Calculated properties

(C2H6SBr)2(TeBr6) (P-1) (species: HBr, start: crystal) was studied in r2SCAN+D4 (remark: the crystal is unstable), where its HBr removal energy averaged over the entire HBr content equals 0.37 eV per molecule.
Within r²SCAN, monoclinic Mg3NaO4Rb (Cm) is found to have a volumetric mass density of 3.27 g cm⁻³, a decomposition energy (negative if stable) of 56 meV/atom and an E_coh of 4.37 eV/atom.
cubic Cs4CuO4 (P-43m) was studied in r²SCAN, where its volumetric mass density equals 4.69 g cm⁻³, its decomposition energy (negative if stable) equals 179 meV/atom and its E_coh equals 2.98 eV/atom.
Within r2SCAN+rVV10, KAg2SbS4 (I-42m) is found to have a volumetric mass density of 4.26 g cm⁻³, a decomposition energy (negative if stable) of 8 meV/atom and an E_coh of 3.27 eV/atom.
tetragonal Br4Cs2GeI2 (I4/mmm) was studied in r2SCAN+rVV10, where its magnetization M equals 0.00 μB per atom.
Within r2SCAN+U, triclinic CrF7Ru (P-1) is found to have a formation enthalpy of -2.38 eV/atom.
Within r²SCAN, triclinic BiIrLaO6 (P-1) is found to have a magnetization M of 0.00 μB per atom.
Within PBE, orthorhombic B4RuSc (Cmmm) is found to have a calculated VBM–CBM gap of 0.00 eV.